First-principles data

formula	case	method	remark	mean shift in O 1s core-electron binding energy (ΔCEBE) across 32 sites, measured from the oxygen average in the defect-free film [eV]	lowest of 32 site-resolved oxygen 1s binding-energy shifts, with the oxygen mean in the defect-free film taken as zero [eV]	highest O 1s core-level shift among 32 sites, relative to the mean O 1s binding energy of the defect-free film [eV]	mean O 1s binding energy of the 14 sites bound to 2 Ga minus that of all O atoms in the defect-free film [eV]	O 1s core-level binding energy shift relative to the O average in the defect-free film, averaged over the 5 sites bonded to 2 In and 1 Ga [eV]	O 1s core-level binding energy shift relative to the O average in the defect-free film, averaged over the 9 sites bonded to 1 In and 1 Ga [eV]
amorphous In-Ga-O with In:Ga = 1:5	hydroxyl's O at interstitial H (charge +1)	r²SCAN ΔSCF	a learned potential made the glass; without the cell's charged background, about 0.2 eV higher per unit of positive charge; some sites include a lasting rearrangement of the glass	1.30	0.20	1.98	1.44	1.35	1.01